Computed values

1. F-43m AlP(110) on R-3c Ga2O3(01-12): r²SCAN+rVV10 work of separation 1.28 J/m², shortest distance across 1.71 Å, interface dipole 0.85 eV